DFT results

tetragonal Zr$_{2}$RuGe$_{2}$ (No. 127) | DFT-PBEsol | bulk modulus B$_{0}$ 169 GPa
Nb3Ru4Zn (R-3m) | DFT (r2SCAN) | bulk modulus B$_{0}$ 244 GPa
Zr2IrCo (R-3m), on the lattice of Ti2IrCo | DFT-PBEsol | bulk modulus B$_{0}$ 362 GPa
Sr2Cu2SiGe5 (Amm2) | MACE-MPA-0 (machine-learned potential) | bulk modulus B$_{0}$ 55 GPa